At the r2SCAN level, Si diffusion in bulk Mo (remark: this method missed its lab check) shows a relative energy of substitutional Si, referenced to the most stable Si state there of 0.00 eV and a relative energy of the substitutional Si–vacancy pair on Mo sites, referenced to the most stable Si state there of 2.87 eV.